Computed values

[LAK] Sr occupying one Hf site in a monoclinic HfO2(010) stack with Mo(110) top and bottom electrodes and extra O at an areal density of 5.6 nm⁻², interface 1, 2.9 Å from the electrode's outermost plane, site with 7 O neighbours, 9.4×10¹³ per cm² (remark: one site in one model; not checked against measurements): E^f with the electron chemical potential at the electrode Fermi level, referred to elemental fcc Sr and hcp Hf = 1.94 eV
[r2SCAN+rVV10] amorphous Si2N2O with 1.7 NH2, 3.4 OH and 3.4 NH per nm², etch step (*N)(*O)2Si(NH2) + HF(g) + NH3(g) → (*N)(*O)2SiF + NH3(g) + NH3(g) (HF replacing NH2, with NH3 as the proton's relay), at the Si that starts bonded to O at 1.63, O at 1.64, N at 1.71 and N at 1.72 Å, whose 1.71 Å bond breaks, 1.18 nm² cell (remark: a proton is already shared or passed in the adsorbed state; one patch of a glass that a learned potential made; one site of one small amorphous model; other bonds change too; the surface is metastable, as it has a lower form): vibrational zero-point term in the energy of co-adsorption of both unreacted molecules = 0.24 eV
[PBEsol at r2SCAN's lattice] zinc(II) oxide (ZnO), vacancy-N pair (V_Zn–N_O), charge -2, Cs symmetry, local vibrational mode: the 2nd highest of 3, mainly a stretch of Zn-N (remark: its lab check passed, but had no case like this): harmonic frequency ω = 636 cm-1
[HSE06 on r2SCAN geometries] gallium zinc oxide (amorphous, 2 Ga per 1 Zn), Ga atom (bonded to 4 O; 3.33 Å from the defect) at interstitial H (charge -1; as a hydroxyl; nearest metals Ga at 2.5 Å, Zn at 2.5 Å, Ga at 2.5 Å, Ga at 2.7 Å and Ga at 2.8 Å) (remark: such values missed their lab check; a learned potential made the glass; metals trap two of the electrons): ⁷¹Ga quadrupole coupling constant (C_Q) = -7.8 MHz
[HSE06] one H sitting in an O vacancy of amorphous In-W oxide having In:W = 5:1, mean over 3 sites with 3 In around the site, Fermi level at the conduction band minimum, against ½O2 and ½H2 (remark: a learned potential made the glass; not checked against measurements; single trapped electrons weren't searched, and may be lower in hybrids; some of its traps are shallow in r2SCAN, and may ionise in a larger cell): energy of formation for charge state -1 = 4.04 eV
[rev-vdW-DF2] Fe adatom on bare GaN(10-10) (remark: the same calculation in r2SCAN+rVV10 missed its lab check on metal adatoms; the adatom is metastable, as it's lower once it enters or rearranges the surface): energy change on adsorbing an isolated atom on the surface (negative if bound) = -2.643 eV
[PBEsol] ruthenium on Sc sites in the Al3Sc(111) / N-terminated TiN(111) coincidence interface, 1 solute per 0.87 nm², 1:4 surface unit cell match, twist angle 0°, TiN strain -3.4% and -3.4% (remark: not checked against measurements; an idealized interface, with no sites tried inside the TiN): minimum segregation energy over all sites, relative to a substitutional site in bulk Al3Sc (negative if bound) = -0.42 eV
[r2SCAN with HSE06 band edges] ordered Mg0.125Zn0.875Se in F-43m, Zn-site C (C_Zn), ordered alloy, 24g, Se×4 at 2.46 Å on average: most positive stable charge state = 2 e, lowest stable defect charge state = -1 e
[r2SCAN] vacant O site near the boundary between non-crystalline HfO2 and non-crystalline SiO2, a-SiO2 side of interface 1, d = 1.5 Å (remark: one site in one model; shallow levels aren't counted; the carrier is trapped on other atoms nearby): stable charge state at the VBM of amorphous HfO2 = 2 e, defect charge state with the Fermi level at the conduction band edge of amorphous HfO2 = -1 e
[r2SCAN with semicore states] amorphous 2:3:1 indium-gallium-zinc oxide, O atom (bonded to 1 In, 1 Ga and 1 Zn at 1.84 to 2.08 Å), melt-quench model no. 4, without defects (remark: such values missed their lab check; a learned potential made the glass): electric quadrupole coupling constant C_Q of the O-17 nucleus = 3.77 MHz
[HSE06 on r2SCAN geometries] amorphous Ga2O3, O atom (bonded to 3 Ga; 3.55 Å from the defect) at interstitial H (charge -1; as a hydroxyl; nearest metals Ga at 2.4 Å, Ga at 2.4 Å, Ga at 2.6 Å, Ga at 2.6 Å and Ga at 2.6 Å) (remark: such values missed their lab check; a learned potential made the glass; metals trap two of the electrons; includes a lasting rearrangement of the glass): electric quadrupole coupling constant C_Q of the O-17 nucleus = 5.05 MHz
[HSE06] vacant O site near the boundary between non-crystalline Al2O3 and non-crystalline SiO2, interface 1, depth 4.7 Å into a-SiO2, 2 silicon neighbors (remark: one site in one model; a metastable level; the carrier is trapped on other atoms nearby; its rebonding leaves an atom further out short of a bond; this method missed its lab check; includes rebonding): E_rel (q: 0 → +1, after the vertical transition) = 1.57 eV, ΔQ (+1/0) = 20.3 amu^½ Å
[HISS] interstitial C atom close to the interface between SiO2 and 4H-SiC(1-100), 1.0 Å into the amorphous SiO2 from interface 1, bonded to 1 C + 1 O at charge +2, bonded to 1 O at charge -2, Fermi level at the VBM of 4H-SiC, against graphite (remark: one site in one model; includes a wider rearrangement of the stack; not checked against measurements): formation energy for a defect charge of +2 = -0.55 eV
[optB88-vdW//rev-vdW-DF2] reaction HiPr-amd* → iPr-amd* + H* on Al/Cu-terminated η2-CuAl(001) (axes b < c < a), HiPr-amd: N,N'-diisopropylacetamidine, iPr-amd: N,N'-diisopropylacetamidinate (remark: the same calculation in rev-vdW-DF2 missed its lab check; the barrier may be far too high, as the path may not begin at the reactant's lowest pose): activation energy (Ea) relative to the adsorbed reactant state = 1.08 eV, transition-state level on the energy profile, with the gas-phase reactant as zero = -1.12 eV
[HSE06 ΔSCF on r2SCAN+rVV10 geometries] F-covered Si(100)-p(2×1) with all dimers doubly occupied (one F per dimer Si), Cl atom (bonded to Zr; one of 4 alike) of intact adsorbed ZrCl4, at a coverage of 0.85/nm² (remark: its lab check passed, but had no case like this; at best metastable, as a reacted form is lower): Cl 2p3/2 BE (vs. E_vac of the adsorbate-free surface, one-point calibration to experiment) = 204.90 eV
[HSE06 ΔSCF on r2SCAN+rVV10 geometries] clean monoclinic HfO2(001) surface, surface Hf atom (bonded to 6 O; 0.8 Å below the adsorbate-free surface's top heavy atom) beside intact adsorbed AlMe2Cl, at a coverage of 0.95/nm² (remark: its lab check passed, but had no case like this; the surface is metastable, as it has a lower form; its calibration, in a metal, may not carry over; a bond of the surface opens; less sure for a transition metal in a compound): Hf 4f7/2 BE (vs. E_vac of the adsorbate-free surface, one-point calibration to experiment) = 22.11 eV